With PBEsol, we obtain for Li and Ta co-doped wurtzite GaN (8.33% and 8.33% of cation sites, respectively) (stress-free, one quasi-random Ga40Li4Ta4N48 cell, single domain) (remark: the same calculation in r2SCAN+rVV10 missed its lab check) a piezoelectric constant d33 of 4.4 pm/V, a piezoelectric constant d31 of -2.1 pm/V, a piezoelectric constant d15 of -2.9 pm/V and a piezoelectric constant d33,f of a clamped film (along c) of 3.08 pm/V. With LDA, we obtain for Pca2_1 ZrO2:(Y,Ti) with 6.25% Y and 3.12% Ti on the cation sublattice and 1.56% charge-compensating V_O on the O sublattice (stress-free, one quasi-random Zr29Y2TiO63 cell, single domain, axis 1 the long one and 3 along the polarization as counted from fluorite) (remark: not checked against measurements; uncertain, as one strain is very soft; functionals disagree widely) a piezoelectric constant d33 of -3.1 pm/V.